DFT results

| Crystal | Space group | Case | Theory | Remark | Result |
|---|---|---|---|---|---|
| the reaction HCl* → Cl* + H* on Rh(111) precovered with 6.0 I per nm² | - | 1.01 nm² cell | r²SCAN+rVV10//rev-vdW-DF2 | the same calculation in rev-vdW-DF2 missed its lab check on clean surfaces' barriers; the slab's lower magnetic state isn't used; it binds differently on the clean surface; the clean surface's value is doubtful | energy of the transition state less that on the clean surface, both relative to the gas 0.08 eV |
| IGZO | R3m | Si_Zn center | DD-RSH-CAM | - | distance from the Si atom to its nearest neighbour, O (charge +2) 1.65 Å; displacement of the Si atom from the lattice site (charge +2) 0.08 Å |